r²SCAN gives hexagonal YPd2In (P63/mmc, no. 194) (at 9 GPa) a lowest q = 0 optical phonon frequency ν_opt (minus sign if imaginary) of 66.27 1/cm. GGA-PBEsol predicts that In2AlSbAs2 (P3m1) has a lowest q = 0 optical phonon frequency ν_opt (minus sign if imaginary) of 31.76 1/cm, a lattice thermal conductivity at 300 K, averaged over x, y and z of 8.551 W/m·K, a κL perpendicular to c at 300 K of 9.599 W/m·K and an orientation-averaged phonon thermal conductivity at 300 K for isotopically pure material of 8.570 W/m·K. r²SCAN predicts that tetragonal Cs2MgI2Cl2 (I4/mmm, no. 139) (-2.25% uniaxial strain along [100]) has a lowest q = 0 optical phonon frequency ν_opt (minus sign if imaginary) of -46.39 1/cm, an average ε∞ of 3.000 and a n_avg (long-wavelength limit, mean over directions) of 1.732. GFN1-xTB (tight binding) predicts that orthorhombic Nb8Tl (Fmmm, no. 69) (remark: doubtful: it relaxed to a cell whose proportions differ from the given one's by over 8%) has a lowest q = 0 optical phonon frequency ν_opt (minus sign if imaginary) of -37.37 1/cm.